Simulation summary

Crystal  Symmetry  System  Theory  Remark  Result
Mo2BC  Cmcm, orthorhombic  -  r²SCAN  -  density of states N(E) averaged over approximately E_F ± 0.4 eV 0.366 states/eV per atom
In3Se2S  C2/m, monoclinic  neutral antisite selenium on the sulfur sublattice (Se_S), supercell of 36 atoms  r²SCAN+D3(BJ)  -  mean outward relaxation of the nearest neighbours around the defect 0.048 angstrom; max. displacement of host atoms 0.052 angstrom
Hf3Mn2Ir  P4/mmm  (101) surface, 12.0 Å film  GGA-PBEsol  -  avg. NN distance r_NN 2.664 angstrom; vertical distance between the film's topmost and bottommost nuclei 11.32 angstrom; minimum interatomic distance 2.569 angstrom
TaWGe2Si2  P4/mmm, tetragonal  -  SevenNet-l3i5 (machine-learned potential)  -  formation energy per atom -0.15 eV/atom
Cd2OS  I-42d, tetragonal  -  r²SCAN  -  formation energy per atom -0.96 eV/atom
CoNi2Zn  I4/mmm, tetragonal  (100) surface, 7.1 Å thick film  r²SCAN  -  avg. NN distance r_NN 2.440 angstrom; vertical distance between the film's topmost and bottommost nuclei 5.599 angstrom; minimum interatomic distance 2.395 angstrom
TaVCuPtPd12  Immm  -  HSE  -  atomic volume 14.7 A^3/atom
NbMo3  P4/mmm, tetragonal  -  r²SCAN  -  a 4.502 angstrom; cell length c 3.185 angstrom
U2O2Cl5  Cmmm  -  GGA-PBEsol  doubtful  density of states N(E) averaged over approximately E_F ± 0.4 eV 1.239 states/eV per atom; spin polarization P close to the Fermi level 97.68 %
LiSc2NbN4  Fmm2  neutral Sc-on-Li antisite, 32-atom cell  HSE  -  calculated largest eigenvalue gap in the neighborhood of the Fermi level 0.550 eV; calculated HOMO-LUMO energy gap ΔE_HL 0.000 eV
Co2PtCu2  C2/m, monoclinic  silver dopant on a copper site (Ag_Cu), on 1 of 14 sublattice sites  PBEsol+DMFT  doubtful: the cells may differ in a second way, such as a distortion that only some of them made, so their differences needn't come from the stated change  maximum PM-phase persistent d-shell moment 1.493 Bohr magnetons; maximum instantaneous local moment of a d shell 1.823 Bohr magnetons
Nb5SiAs2  C2/c  neutral H interstitial, 32-atom cell  r²SCAN  -  density of states N(E) averaged over approximately E_F ± 0.4 eV 0.507 states/eV per atom
Hf3N2  R-3c, rhombohedral  -  r²SCAN  -  density of states N(E) averaged over approximately E_F ± 0.2 eV 0.353 states/eV per atom
HfTi4C2N3  I4mm  -  HSE  -  density of states N(E) averaged over approximately E_F ± 0.4 eV 0.237 states/eV per atom
Co3Pd3Ni  R3m, rhombohedral  -  GGA-PBEsol  -  magnetic moment 0.96 Bohr magnetons per atom
Y2PdAs2  P6_3mc, hexagonal  platinum dopant on a palladium site (Pt_Pd), on 1 of 8 sublattice sites  r²SCAN  doubtful  density of states N(E) averaged over approximately E_F ± 0.4 eV 0.184 states/eV per atom